We ran r²SCAN on glassy indium zinc aluminum oxide (In0.55Zn0.35Al0.1O1.325) (remark: a learned potential made the glass) and found that its static dielectric constant ε0 is 14.5.

When glassy Hf16.7Zr12.4Mg4.4Sr2.9O59.8N3.8 is calculated with r²SCAN (remark: a learned potential made the glass), the static dielectric constant ε0 is 20.9.